DFT results

With HSE06 ΔSCF on r2SCAN geometries, we obtain for substitutional Ir on the Ti site in rutile O₂Ti (charge -1, atom: O with 2 Ti at 1.93 Å and 1 Ir at 2.00 Å, 2.0 Å from the defect) (remark: such values missed their lab check) an O 1s BE shift vs. pristine crystal of 0.21 eV. Calculations on substitutional P on the Si site complexed with substitutional La on the Hf site in zircon-type HfO₄Si (charge 0, atom: O with 1 P at 1.55 Å and 2 Hf at 2.20 to 2.30 Å, 1.5 Å from the defect) with HSE06 ΔSCF on r2SCAN geometries (remark: such values missed their lab check) yield an O 1s BE shift vs. pristine crystal of 1.10 eV. With HSE06 ΔSCF on r2SCAN geometries, we obtain for an O atom (neighbours Ga at 1.84 Å (which has 4 O), Zn at 1.86 Å (4 O), Zn at 1.94 Å (4 O); 2.43 Å from the defect) at an O vacancy with one H 2.1 Å away (charge -1; as H on metal; the missing O was bonded to 1 Ga and 3 Zn; the metals nearest to the vacant site are Ga at 1.7 Å, Zn at 1.8 Å, Zn at 2.0 Å, Zn at 2.6 Å and Zn at 2.7 Å) in a-InGaZnO₄ (cooling rate 270 K/ps) (remark: not checked against measurements; a learned potential made the glass; it may ionize in a larger cell; metals trap two of the electrons, and in HSE06 such forms are almost never as stable as charge +1; includes a lasting rearrangement of the glass; without the cell's charged background, about 0.2 eV higher per unit of positive charge) an O 1s chemical shift in binding energy, referenced to the average of all O sites in the defect-free film of -0.25 eV. Calculations on an O atom (bonded to 2 Si at 1.60 to 1.72 Å with an angle of 149°; 2.4 Å from the defect's centre; 0.2 Å into the Si from the interface) at interstitial H (charge -1; 0.1 Å into the amorphous Si4O5N2 from the interface) in a stack of (001)Si/Si₄O₅N₂ structure with PBEsol ΔSCF on HSE06 geometries (remark: atoms' shifts narrowly missed their lab check; one small model of the interface; includes this model's interface dipole) yield a core-level shift (CLS) of O 1s from its mean binding energy inside the pristine (defect-free) amorphous Si₄O₅N₂ of -1.44 eV, an initial-state component of the O 1s binding-energy shift, referenced to the average peak position inside the pristine a-Si₄O₅N₂ of -0.45 eV and a final-state relaxation component of the oxygen 1s photoemission shift from the average line inside the amorphous Si₄O₅N₂ before the defect is introduced of -0.99 eV.